Computed values

PET-OMat-S (machine-learned potential) run on Ag3F7V (space group #8) finished: min. optical phonon freq. at Γ (imag. as negative) = -83.49 cm-1
PET-MAD-S 1.6 (machine-learned potential) run on Ag3Mg (space group #59) finished: min. optical phonon freq. at Γ (imag. as negative) = 68.05 cm-1